Formula	Symmetry	System	Functional	Remark	Result
a-InGaZnO (In:Ga:Zn = 2:1:2)	-	O atom (bonded to 1 Ga and 2 Zn; 2.77 Å from the defect) at interstitial H (charge -1; as H on metal; nearest metals Zn at 1.6 Å, Ga at 2.9 Å, In at 3.0 Å, Zn at 3.0 Å and In at 3.5 Å)	DFT (r2SCAN)	not checked against measurements; a learned potential made the glass; usually not the lowest form at this charge; without the cell's charged background, about 0.2 eV higher per unit of positive charge; with the core hole its sign may differ	initial-state O 1s binding energy relative to the average for oxygen in the defect-free film -0.12 eV; initial-state O 1s core-level shift (CLS) from the same atom's binding energy in the pristine structure -0.16 eV
zincblende Ge₀.₅Si₀.₅	F4̄3m	oxygen atom occupying a germanium lattice site, ordered model, defect charge -1, 1 unpaired electron, O moved off site as if an interstitial adjacent to a vacancy, carriers not scattering phonons, 1·10²⁰ defects/cm³	PBEsol (partly with r²SCAN force constants) + T-matrix and Boltzmann transport	the same calculation in r2SCAN missed its lab check on dopants that give free carriers; leaves out scattering by the defect's spin or reorientation; from a small supercell, whose images affect the defect strongly; the real, disordered material conducts heat much less well; rough, as an atom is too loosely held to be harmonic; the force constants are rough	lattice thermal conductivity at 300 K with defect scattering from the mass difference only 76.5 W/m-K; κ_lat at 300 K with the defect modeled as a pure force-constant perturbation 26.0 W/m-K
O-vacancy defect with NH added, near the a-La₂O₃/a-SiO₂ heterointerface	-	a-La₂O₃ side of interface 1, d = 1.8 Å	hybrid DFT (HSE06)	one site in one model; the passivant doesn't stay bonded at the defect	total spin moment in charge state +4 2 Bohr magnetons; largest local magnetic moment by Hirshfeld analysis, on N, charge state +4 1.12 Bohr magnetons
ordered Hf₀.₅Zr₀.₅O₂	Pc	nitrogen–gallium complex (N_O–Ga_Hf), chemically ordered alloy, most stable configuration at every charge state	hybrid DFT (HSE06)	not checked against measurements	ΔE_form at ε_vol = -1.5% (hydrostatic), q = -2, EF at VBM 56 meV; ΔE_form at ε_vol = +1.5% (hydrostatic), q = -2, EF at VBM -53 meV; ΔE_form (-2% biaxial strain, (001) plane, q = -2, EF at VBM) -29 meV; change in defect formation energy at -1% strain under uniaxial stress along [100], charge state -2, Fermi level at the VBM -41 meV; change in defect formation energy at +1% strain under uniaxial stress along [100], charge state -2, Fermi level at the VBM 32 meV